Simulation summary

With transition-state theory on PBEsol, we obtain for a single Zr adatom at a B step (with a triangular microfacet) of Rh(111) (remark: the same calculation in r2SCAN+rVV10 missed its lab check on barriers) an adatom jump rate per path on the terrace at 25 °C of 2.5e+07 s⁻¹, an adatom jump rate per path on the terrace at 100 °C of 2.5e+08 s⁻¹, an adatom jump rate per path on the terrace at 250 °C of 3.4e+09 s⁻¹ and an adatom jump rate per path on the terrace at 400 °C of 1.4e+10 s⁻¹.